Computed values

1. amorphous SiO2 surface with an OH density of 4.1 nm⁻², tris(dimethylamino)silane adsorbed on a full inhibitor layer of (dimethylamino)trimethylsilane (bound by SiMe3(NMe2) + H* → SiC3H9* + C2H7N; 2.8 per nm²), 1.45 nm² cell: transition-state theory on r²SCAN+rVV10 (remark: not checked against measurements; one patch of a glass that a learned potential made; the slab has a lower form; with estimated vibrations) lg(k_des/s⁻¹), molecular desorption, T = 150 °C 12.2